{"compound": "8H hexagonal perovskite Ba2CrTaO6", "method": "DFT-HSE06", "sizes of the largest moments within atomic spheres (Cr) [μB]": 2.39}